Simulation summary

Crystal & Symmetry & Case & Functional & Result \\
\hline
AuPt$_2$Ca$_3$ & Cmmm, #65 & (100) surface, 7.4 Å film & PET-MAD-S 1.6 (machine-learned potential) & surface energy 0.77 J/m² \\
Y2ScZn & P4mm & Ca substituting for Y (next to 1 Sc, 8 Y and 4 Zn), 1 in 16 & HISS & density of states within about 0.4 eV of the Fermi level 0.801 states/eV per atom \\
magnesium metagermanate (MgGeO$_3$) & Cm, #8 & - & DFT (PBEsol) & electron effective mass 0.23 electron masses \\
Al$_6$Ga$_2$Ru & P31m, #157 & neutral gallium on the aluminum site (13-fold site), 27-atom cell & r2SCAN meta-GGA & mean outward shift of the defect site's first shell of neighbours 0.015 Å; largest shift of a host atom 0.071 Å \\